melt-quenched amorphous Sn/Hf-doped ZnO (12 cation % Sn and 8 cation % Hf) / r²SCAN+rVV10 (remark: a learned potential made the glass; this method failed its lab check; its conductivities tend to be low) / Allen-Feldman thermal conductivity at 600 K 0.879 W/m-K
melt-quenched amorphous Ta-Bi-Nb-O (cation ratio Ta:Bi:Nb = 50:26:24) / r²SCAN+rVV10 (remark: a learned potential made the glass; this method failed its lab check; its conductivities tend to be low) / Allen-Feldman thermal conductivity at 100 K 0.312 W/m-K / Allen-Feldman thermal conductivity at 150 K 0.420 W/m-K / Allen-Feldman thermal conductivity at 200 K 0.501 W/m-K / Allen-Feldman thermal conductivity at 250 K 0.560 W/m-K / Allen-Feldman thermal conductivity at 400 K 0.663 W/m-K / Allen-Feldman thermal conductivity at 500 K 0.697 W/m-K
melt-quenched amorphous Al-P-B-O (cation ratio Al:P:B = 65:24:11) / r²SCAN+rVV10 (remark: a learned potential made the glass; this method failed its lab check; its conductivities tend to be low) / Allen-Feldman thermal conductivity at 600 K 1.21 W/m-K
melt-quenched amorphous Bi/Ti-doped ZrO2 (9 cation % Bi and 5 cation % Ti) / r²SCAN+rVV10 (remark: a learned potential made the glass; this method failed its lab check; its conductivities tend to be low) / Allen-Feldman thermal conductivity at 100 K 0.464 W/m-K / Allen-Feldman thermal conductivity at 150 K 0.667 W/m-K / Allen-Feldman thermal conductivity at 200 K 0.811 W/m-K / Allen-Feldman thermal conductivity at 250 K 0.911 W/m-K / Allen-Feldman thermal conductivity at 400 K 1.07 W/m-K / Allen-Feldman thermal conductivity at 500 K 1.11 W/m-K
melt-quenched amorphous In3SbTe2 / r²SCAN+rVV10 (remark: a learned potential made the glass; this method failed its lab check; its conductivities tend to be low) / Allen-Feldman thermal conductivity at 100 K 0.172 W/m-K / Allen-Feldman thermal conductivity at 150 K 0.179 W/m-K / Allen-Feldman thermal conductivity at 200 K 0.182 W/m-K / Allen-Feldman thermal conductivity at 250 K 0.183 W/m-K / Allen-Feldman thermal conductivity at 400 K 0.184 W/m-K / Allen-Feldman thermal conductivity at 500 K 0.184 W/m-K
melt-quenched amorphous La/Hf-doped ZrO2 (16 cation % La and 8 cation % Hf) / r²SCAN+rVV10 (remark: a learned potential made the glass; this method failed its lab check; its conductivities tend to be low) / Allen-Feldman thermal conductivity at 100 K 0.457 W/m-K / Allen-Feldman thermal conductivity at 150 K 0.646 W/m-K / Allen-Feldman thermal conductivity at 200 K 0.779 W/m-K / Allen-Feldman thermal conductivity at 250 K 0.871 W/m-K / Allen-Feldman thermal conductivity at 400 K 1.01 W/m-K / Allen-Feldman thermal conductivity at 500 K 1.05 W/m-K
melt-quenched amorphous germanium-antimony-tellurium-selenium (8 at.% Ge, 29 at.% Sb, 10 at.% Te and 53 at.% Se) / r²SCAN+rVV10 (remark: a learned potential made the glass; this method failed its lab check; its conductivities tend to be low) / Allen-Feldman thermal conductivity at 600 K 0.157 W/m-K
melt-quenched amorphous Ti-doped La2O3 (12 cation % Ti) / r²SCAN+rVV10 (remark: a learned potential made the glass; this method failed its lab check; its conductivities tend to be low) / Allen-Feldman thermal conductivity at 600 K 0.830 W/m-K
amorphous Ge8Se50Te42 / r²SCAN+rVV10 (remark: a learned potential made the glass; this method failed its lab check; its conductivities tend to be low) / Allen-Feldman thermal conductivity at 600 K 0.136 W/m-K
melt-quenched amorphous Zr-Ta-Al-Hf-O (cation ratio Zr:Ta:Al:Hf = 32:27:26:15) / r²SCAN+rVV10 (remark: a learned potential made the glass; this method failed its lab check; its conductivities tend to be low) / Allen-Feldman thermal conductivity at 600 K 1.05 W/m-K
melt-quenched amorphous Zr-Al-Hf-Nb-O (cation ratio Zr:Al:Hf:Nb = 50:28:16:6) / r²SCAN+rVV10 (remark: a learned potential made the glass; this method failed its lab check; its conductivities tend to be low) / Allen-Feldman thermal conductivity at 100 K 0.460 W/m-K / Allen-Feldman thermal conductivity at 150 K 0.671 W/m-K / Allen-Feldman thermal conductivity at 200 K 0.829 W/m-K / Allen-Feldman thermal conductivity at 250 K 0.944 W/m-K / Allen-Feldman thermal conductivity at 400 K 1.13 W/m-K / Allen-Feldman thermal conductivity at 500 K 1.19 W/m-K
melt-quenched amorphous ITZO (In:Sn:Zn = 41:32:27) / r²SCAN+rVV10 (remark: a learned potential made the glass; this method failed its lab check; its conductivities tend to be low) / Allen-Feldman thermal conductivity at 600 K 0.893 W/m-K
melt-quenched amorphous Hf23.3Si14.3O36.8N25.6 / r²SCAN+rVV10 (remark: a learned potential made the glass; this method failed its lab check; its conductivities tend to be low) / Allen-Feldman thermal conductivity at 600 K 0.861 W/m-K
amorphous Al65Si13Hf12Sr10 oxide / r²SCAN+rVV10 (remark: a learned potential made the glass; this method failed its lab check; its conductivities tend to be low) / Allen-Feldman thermal conductivity at 100 K 0.416 W/m-K / Allen-Feldman thermal conductivity at 150 K 0.616 W/m-K / Allen-Feldman thermal conductivity at 200 K 0.766 W/m-K / Allen-Feldman thermal conductivity at 250 K 0.876 W/m-K / Allen-Feldman thermal conductivity at 400 K 1.06 W/m-K / Allen-Feldman thermal conductivity at 500 K 1.13 W/m-K
amorphous Ta50Hf28Al22 oxide / r²SCAN+rVV10 (remark: a learned potential made the glass; this method failed its lab check; its conductivities tend to be low) / Allen-Feldman thermal conductivity at 600 K 0.912 W/m-K
melt-quenched amorphous Zn-doped SiO2 (18 cation % Zn) / r²SCAN+rVV10 (remark: a learned potential made the glass; this method failed its lab check; its conductivities tend to be low) / Allen-Feldman thermal conductivity at 600 K 1.02 W/m-K
melt-quenched amorphous Si35.6Al1.9O39.4N23.1 / r²SCAN+rVV10 (remark: a learned potential made the glass; this method failed its lab check; its conductivities tend to be low) / Allen-Feldman thermal conductivity at 100 K 0.429 W/m-K / Allen-Feldman thermal conductivity at 150 K 0.641 W/m-K / Allen-Feldman thermal conductivity at 200 K 0.797 W/m-K / Allen-Feldman thermal conductivity at 250 K 0.913 W/m-K / Allen-Feldman thermal conductivity at 400 K 1.12 W/m-K / Allen-Feldman thermal conductivity at 500 K 1.20 W/m-K
amorphous Ge19Se81 / r²SCAN+rVV10 (remark: a learned potential made the glass; this method failed its lab check; its conductivities tend to be low) / Allen-Feldman thermal conductivity at 600 K 0.131 W/m-K
amorphous Ta92Nb8 oxide / r²SCAN+rVV10 (remark: a learned potential made the glass; this method failed its lab check; its conductivities tend to be low) / Allen-Feldman thermal conductivity at 600 K 0.765 W/m-K
amorphous Si61Mg39 oxide / r²SCAN+rVV10 (remark: a learned potential made the glass; this method failed its lab check; its conductivities tend to be low) / Allen-Feldman thermal conductivity at 100 K 0.485 W/m-K / Allen-Feldman thermal conductivity at 150 K 0.695 W/m-K / Allen-Feldman thermal conductivity at 200 K 0.840 W/m-K / Allen-Feldman thermal conductivity at 250 K 0.941 W/m-K / Allen-Feldman thermal conductivity at 400 K 1.11 W/m-K / Allen-Feldman thermal conductivity at 500 K 1.17 W/m-K
amorphous Si29Te39S32 / r²SCAN+rVV10 (remark: a learned potential made the glass; this method failed its lab check; its conductivities tend to be low) / Allen-Feldman thermal conductivity at 100 K 0.103 W/m-K / Allen-Feldman thermal conductivity at 150 K 0.111 W/m-K / Allen-Feldman thermal conductivity at 200 K 0.116 W/m-K / Allen-Feldman thermal conductivity at 250 K 0.119 W/m-K / Allen-Feldman thermal conductivity at 400 K 0.124 W/m-K / Allen-Feldman thermal conductivity at 500 K 0.125 W/m-K
melt-quenched amorphous Al38Si4.2O42.1N15.6 / r²SCAN+rVV10 (remark: a learned potential made the glass; this method failed its lab check; its conductivities tend to be low) / Allen-Feldman thermal conductivity at 600 K 1.83 W/m-K
amorphous Ti50Bi45Ge5 oxide / r²SCAN+rVV10 (remark: a learned potential made the glass; this method failed its lab check; its conductivities tend to be low) / Allen-Feldman thermal conductivity at 100 K 0.345 W/m-K / Allen-Feldman thermal conductivity at 150 K 0.490 W/m-K / Allen-Feldman thermal conductivity at 200 K 0.600 W/m-K / Allen-Feldman thermal conductivity at 250 K 0.678 W/m-K / Allen-Feldman thermal conductivity at 400 K 0.806 W/m-K / Allen-Feldman thermal conductivity at 500 K 0.845 W/m-K
melt-quenched amorphous antimony-tellurium-sulfur (5 at.% Sb, 47 at.% Te and 48 at.% S) / r²SCAN+rVV10 (remark: a learned potential made the glass; this method failed its lab check; its conductivities tend to be low) / Allen-Feldman thermal conductivity at 100 K 0.136 W/m-K / Allen-Feldman thermal conductivity at 150 K 0.142 W/m-K / Allen-Feldman thermal conductivity at 200 K 0.145 W/m-K / Allen-Feldman thermal conductivity at 250 K 0.146 W/m-K / Allen-Feldman thermal conductivity at 400 K 0.148 W/m-K / Allen-Feldman thermal conductivity at 500 K 0.148 W/m-K
melt-quenched amorphous arsenic-phosphorus-selenium (16 at.% As, 5 at.% P and 79 at.% Se) / r²SCAN+rVV10 (remark: a learned potential made the glass; this method failed its lab check; its conductivities tend to be low) / Allen-Feldman thermal conductivity at 600 K 0.136 W/m-K
melt-quenched amorphous germanium-arsenic-tellurium (27 at.% Ge, 19 at.% As and 54 at.% Te) / r²SCAN+rVV10 (remark: a learned potential made the glass; this method failed its lab check; its conductivities tend to be low) / Allen-Feldman thermal conductivity at 100 K 0.125 W/m-K / Allen-Feldman thermal conductivity at 150 K 0.131 W/m-K / Allen-Feldman thermal conductivity at 200 K 0.133 W/m-K / Allen-Feldman thermal conductivity at 250 K 0.134 W/m-K / Allen-Feldman thermal conductivity at 400 K 0.135 W/m-K / Allen-Feldman thermal conductivity at 500 K 0.135 W/m-K
amorphous Sn53Zn30In17 oxide / r²SCAN+rVV10 (remark: a learned potential made the glass; this method failed its lab check; its conductivities tend to be low) / Allen-Feldman thermal conductivity at 600 K 0.909 W/m-K
melt-quenched amorphous Si-P-Y-O (cation ratio Si:P:Y = 71:18:11) / r²SCAN+rVV10 (remark: a learned potential made the glass; this method failed its lab check; its conductivities tend to be low) / Allen-Feldman thermal conductivity at 100 K 0.399 W/m-K / Allen-Feldman thermal conductivity at 150 K 0.536 W/m-K / Allen-Feldman thermal conductivity at 200 K 0.631 W/m-K / Allen-Feldman thermal conductivity at 250 K 0.702 W/m-K / Allen-Feldman thermal conductivity at 400 K 0.833 W/m-K / Allen-Feldman thermal conductivity at 500 K 0.883 W/m-K
amorphous Ta68Al25Zr7 oxide / r²SCAN+rVV10 (remark: a learned potential made the glass; this method failed its lab check; its conductivities tend to be low) / Allen-Feldman thermal conductivity at 600 K 0.852 W/m-K
melt-quenched amorphous Bi-Pb-O (cation ratio Bi:Pb = 63:37) / r²SCAN+rVV10 (remark: a learned potential made the glass; this method failed its lab check; its conductivities tend to be low) / Allen-Feldman thermal conductivity at 600 K 0.432 W/m-K
amorphous Ge33As17Te50 / r²SCAN+rVV10 (remark: a learned potential made the glass; this method failed its lab check; its conductivities tend to be low) / Allen-Feldman thermal conductivity at 600 K 0.146 W/m-K
amorphous Ta82Ti18 oxide / r²SCAN+rVV10 (remark: a learned potential made the glass; this method failed its lab check; its conductivities tend to be low) / Allen-Feldman thermal conductivity at 600 K 0.823 W/m-K